Computed values

Crystal	Symmetry	experimental value	Method	Remark	Result
BaS3O9	C2, no. 5	-	HSE	-	heat of formation -1.68 eV atom⁻¹
(0001) PdHfF6 surface	R-3, no. 148	-	r²SCAN	-	specific surface energy 0.52 J/m^2
CaMg5Bi3	C2/c, no. 15	-	r²SCAN	-	crystallographic density D_x 5.12 g/cm³; ΔE vs. competing phases 46 meV per atom; atomisation energy per atom 2.38 eV atom⁻¹; electronic DOS g(E_F) 0.15 per eV per atom
As3F	P-3, no. 147	-	r2SCAN+rVV10	-	heat of formation -0.73 eV atom⁻¹
CrSiTeO7	P1, no. 1	-	r2SCAN+rVV10	-	heat of formation -1.96 eV atom⁻¹
CeBi3Ir4O14	R-3m	-	r²SCAN	-	bulk modulus B_0 208 GPa
BaGd2O4	Pnma, no. 62	-	r²SCAN	not an altermagnet	current spin polarization along the optimal direction 0.00 %; largest altermagnetic band splitting 0.00 eV; avg. altermagnetic splitting ΔE_avg 0.000 eV
Cu2AuSe2	P2_1/c, no. 14	-	r2SCAN+rVV10	-	heat of formation -0.05 eV atom⁻¹
BaGe2O4	P21/c	-	r²SCAN	-	heat of formation -2.12 eV atom⁻¹
BaMoO3	P4/mmm	BaMoO3 (perovskite type, Pm-3m): density = 7.079 g/cm³ (X-ray cell volume)	r2SCAN+U	-	crystallographic density D_x 6.86 g/cm³; ΔE vs. competing phases -55 meV per atom
In2MoO6	Pbcn, no. 60	-	r²SCAN	-	average volume per atom 12.4 Å^3/atom
Zn2Co3IrS8	P-43m, no. 215	-	HSE	-	calculated direct band gap 1.82 eV; calculated E_gap with SO coupling 1.58 eV
ZnCo4S5	I-4m2	-	HSE	-	calculated E_g 2.57 eV
(310) RuOs2O6 surface	Pnnm, no. 58	-	r²SCAN	-	specific surface energy 1.52 J/m^2
(331) cubic strontium fluoride surface	Fm-3m, no. 225	SrF2 (fluorite, Fm-3m): surface energy = 0.42 J/m² (controlled cleavage)	r²SCAN	-	specific surface energy 0.58 J/m^2
InRhVO6	P-1	-	r²SCAN	-	heat of formation -1.79 eV atom⁻¹
LuYMoFe3	P6_3mc, no. 186	-	r²SCAN	-	crystallographic density D_x 8.58 g/cm³; ΔE vs. competing phases 128 meV per atom; atomisation energy per atom 4.60 eV atom⁻¹; electronic DOS g(E_F) 1.03 per eV per atom
IrTaO4	Cmmm	-	r²SCAN	-	magnetic moment per atom 0.00 μB per atom
Zn3GeO5	Pca21	-	r²SCAN	-	crystallographic density D_x 5.14 g/cm³; ΔE vs. competing phases 42 meV per atom; atomisation energy per atom 4.19 eV atom⁻¹
AgAu2AsS4	I-42m, no. 121	-	r²SCAN	-	crystallographic density D_x 6.55 g/cm³; ΔE vs. competing phases 175 meV per atom; atomisation energy per atom 3.03 eV atom⁻¹
YMoAlC	C2/m	-	r²SCAN	-	crystallographic density D_x 5.73 g/cm³; ΔE vs. competing phases 107 meV per atom; atomisation energy per atom 5.60 eV atom⁻¹; electronic DOS g(E_F) 0.39 per eV per atom
SrMoSiO6	P1	-	r²SCAN	-	crystallographic density D_x 4.05 g/cm³; ΔE vs. competing phases 46 meV per atom; atomisation energy per atom 6.05 eV atom⁻¹
cryolite-type K3DyF6	-	-	r²SCAN	-	bulk modulus B_0 35 GPa
KTcO(AsO4)	Pna2_1, no. 33	-	r²SCAN	-	average volume per atom 14.9 Å^3/atom